* Al3B5N5P3 (Cm), neutral B interstitial, 32-atom cell: r2SCAN+D3(BJ)-ATM computed largest E_g near the Fermi energy 1.221 eV, computed HOMO-LUMO gap 0.000 eV